When a pair made of a N self-interstitial and H at an interstitial site in GaN (gallium nitride) (C1 geometry, q = 0) is calculated with HSE06 at r2SCAN's lattice, the d(H–N) at the defect is 1.023 Å, the d(H···N) from the defect H to the closest acceptor it faces is 2.105 Å and the length of the defect's N-N bond is 1.426 Å.